DFT results

crystal  case  theory  remark  ²H QCC (C_Q) [MHz]  electric field gradient asymmetry parameter
amorphous InGaZnO4  H atom (neighbours Zn at 1.61 Å (which has 3 O), Ga at 1.90 Å (5 O); nearest O at 2.55 and 2.55 Å) at an O vacancy holding one H (charge -1; as H on metal; the missing O was bonded to 1 In, 1 Ga and 1 Zn; nearest metals In at 1.6 Å, Ga at 1.7 Å, Zn at 2.5 Å, Zn at 2.7 Å and Ga at 3.7 Å)  r²SCAN  such values missed their lab check, which had only other elements; a learned potential made the glass; metals trap two of the electrons, and in HSE06 such forms are almost never as stable as charge +1  0.061  0.32